compound	symmetry	system	functional	result	lab value
cubic SrTiO3	Pm-3m	-	r2SCAN meta-GGA	density 5.11 g/cm³; energy above competing phases -46 meV/atom; cohesive energy 6.45 eV/atom	density 5.13 g/cm³ (specific gravity)
chalcopyrite ZnGeP2	I-42d	Bi on Ge's site	the study of a defect (r²SCAN, against HSE06's band edges)	defect's formation energy in mid-gap, under the growth that favours it 2.06 eV	-
LuFe4Ge2	Pnnm	-	r2SCAN meta-GGA	formation energy -0.28 eV/atom	-
orthorhombic HfTi2N2	Immm, no. 71	-	r²SCAN+rVV10	net magnetic moment 0.00 μB/atom	-
ScTaO4	I41md	-	r2SCAN meta-GGA	formation energy -3.45 eV/atom	-
triclinic LuAl7Te16O44	P1, no. 1	-	r²SCANh	formation energy -1.73 eV/atom	-
kesterite Ag2ZnSiSe4	-	-	HSE06 hybrid DFT	net magnetic moment 0.00 μB/atom	-
tetragonal Ga2AsSe	P4/mmm, no. 123	-	DFT (PBEsol)	formation energy -0.26 eV/atom	-